1. LuRhO3 (space group Pnma): Boltzmann equation in r2SCAN average relative linewidth ⟨Γ/ω⟩ at room temperature from the r2SCAN phonon Boltzmann equation 17.03 %
2. monoclinic UCa3O6 (space group No. 14), temperature: 300: Boltzmann equation in r2SCAN average relative linewidth ⟨Γ/ω⟩ at room temperature from the r2SCAN phonon Boltzmann equation 8.17 %
3. monoclinic Cu3BiSe4 (space group No. 8), temperature: 300: Boltzmann equation in r2SCAN average relative linewidth ⟨Γ/ω⟩ at room temperature from the r2SCAN phonon Boltzmann equation 6.53 %, relative coherence contribution to the lattice thermal conductivity at room temperature (BTE, r2SCAN) 12.84 %
4. Nd2PbO (space group I-42d), temperature: 300, grain: 20: Boltzmann equation in r2SCAN average relative linewidth ⟨Γ/ω⟩ at room temperature from the r2SCAN phonon Boltzmann equation 5.48 %, relative coherence contribution to the lattice thermal conductivity at room temperature (BTE, r2SCAN) 17.32 %
5. trigonal Ge5Te6 (space group No. 164), temperature: 300, grain: 20: Boltzmann equation in r2SCAN+rVV10 average relative linewidth ⟨Γ/ω⟩ at room temperature from the r2SCAN phonon Boltzmann equation 2.44 %, relative coherence contribution to the lattice thermal conductivity at room temperature (BTE, r2SCAN) 13.53 %
6. tetragonal AcNaS2 (space group No. 141): Boltzmann equation in r2SCAN average relative linewidth ⟨Γ/ω⟩ at room temperature from the r2SCAN phonon Boltzmann equation 10.38 %
7. monoclinic Ca3NaSi2N5 (space group No. 15), temperature: 300: Boltzmann equation in r2SCAN average relative linewidth ⟨Γ/ω⟩ at room temperature from the r2SCAN phonon Boltzmann equation 2.01 %, relative coherence contribution to the lattice thermal conductivity at room temperature (BTE, r2SCAN) 24.26 %
8. trigonal Rb2TeO3 (space group No. 147): Boltzmann equation in r2SCAN average relative linewidth ⟨Γ/ω⟩ at room temperature from the r2SCAN phonon Boltzmann equation 18.58 %
9. orthorhombic Al2Ti4CO (space group No. 51), temperature: 300, grain: 20: Boltzmann equation in r2SCAN average relative linewidth ⟨Γ/ω⟩ at room temperature from the r2SCAN phonon Boltzmann equation 0.48 %, relative coherence contribution to the lattice thermal conductivity at room temperature (BTE, r2SCAN) 1.18 %
10. rhombohedral PbY2Te (space group No. 166), temperature: 300: Boltzmann equation in r2SCAN+rVV10 average relative linewidth ⟨Γ/ω⟩ at room temperature from the r2SCAN phonon Boltzmann equation 0.70 %, relative coherence contribution to the lattice thermal conductivity at room temperature (BTE, r2SCAN) 0.86 %
11. tetragonal CdCu2Cl4 (space group No. 121), temperature: 300: Boltzmann equation in r2SCAN average relative linewidth ⟨Γ/ω⟩ at room temperature from the r2SCAN phonon Boltzmann equation 22.52 %
12. monoclinic ZnC2O4 (space group No. 14): Boltzmann equation in r2SCAN average relative linewidth ⟨Γ/ω⟩ at room temperature from the r2SCAN phonon Boltzmann equation 8.31 %
13. rhombohedral SnTm2Te (space group No. 166), temperature: 300: Boltzmann equation in r2SCAN+rVV10 average relative linewidth ⟨Γ/ω⟩ at room temperature from the r2SCAN phonon Boltzmann equation 0.65 %, relative coherence contribution to the lattice thermal conductivity at room temperature (BTE, r2SCAN) 0.64 %
14. BaPbHf2O6 (space group R3), temperature: 300: Boltzmann equation in r2SCAN average relative linewidth ⟨Γ/ω⟩ at room temperature from the r2SCAN phonon Boltzmann equation 8.47 %
15. monoclinic Pb2OSe (space group No. 15), temperature: 300, grain: 20: Boltzmann equation in r2SCAN average relative linewidth ⟨Γ/ω⟩ at room temperature from the r2SCAN phonon Boltzmann equation 10.88 %
16. tetragonal Bi2Sr4O (space group No. 107), temperature: 300: Boltzmann equation in r2SCAN average relative linewidth ⟨Γ/ω⟩ at room temperature from the r2SCAN phonon Boltzmann equation 8.89 %